[vdW-DF2] Hf2ZrNi2Si3 (C2/m), Ag substituting for Ni (site 1 of 2), 1 in 12: DOS within ~0.4 eV of EF = 0.506 states/eV per atom
[HLE17] Hf2TiO6 (P42/mnm) (remark: doubtful): conduction-band effective mass = 2.28 m₀
[GGA-PBEsol] ilmenite-type ZnSnO3 (R-3), Mo substituting for Zn, 1 in 8 (remark: doubtful: the moment doesn't fit the electron count, so bands are partly filled on this k-mesh): total magnetization of the cell = 2.963 Bohr magnetons, largest on-site spin moment = 1.784 Bohr magnetons
[GGA-PBEsol] tetragonal Ta2Pd9Te (P4/mmm, no. 123), vanadium on the tantalum site, 1 in 4: DOS within ~0.4 eV of EF = 0.528 states/eV per atom, spin polarization ratio near the Fermi energy = 25.78 %, total magnetization of the cell = 1.542 Bohr magnetons, largest on-site spin moment = 1.452 Bohr magnetons
[r2SCAN+rVV10] enargite Cu3AsS4, Co(As), 1 in 4: theoretical ε(lowest unoccupied) − ε(highest occupied) = 0.099 eV
[BLYP] monoclinic RhNbO4 (001) (P2/c, no. 13), 12.8 Å film (remark: doubtful: it includes the strain energy of another functional's geometry): γ_surf = 1.12 J/m2
[PET-OMat-S (machine-learned potential)] tetragonal Hf2FeCu (110) (P4/mmm, no. 123), 4.4 Å film: γ_surf = 1.47 J/m2
[HSE] trigonal RbFeO6I (P312, no. 149): enthalpy of formation = -0.87 eV per atom